Simulation summary

Crystal & Symmetry & Case & Theory & Result \\
\hline
AgCdGaTe$_{3}$(010) surface & Cm & 4.4 Å thick film & r2SCAN & calculated minimum direct energy gap 2.109 eV \\
Sr$_{2}$GaSbP(100) surface & P2$_{1}$/m & 13.9 Å thick film & r²SCAN+SOC & WF 2.87 eV \\